Computed values

Within r2SCAN+rVV10, a free-standing (0001) film of 6 cation layers cut from wurtzite (P63mc) ZnO (2×2 cell, with 2 × (Cl⁻ added on the positive face and H⁺ added on the negative face) per 36 Å² cell) (remark: not checked against measurements) is found to have a d_1,2 (cation layers numbered from the P+ surface) of 2.630 angstrom, a d_2,3 (cation layers numbered from the P+ surface) of 2.605 angstrom, a d_3,4 (cation layers numbered from the P+ surface) of 2.609 angstrom, a d_4,5 (cation layers numbered from the P+ surface) of 2.609 angstrom and a d_5,6 (cation layers numbered from the P+ surface) of 2.614 angstrom.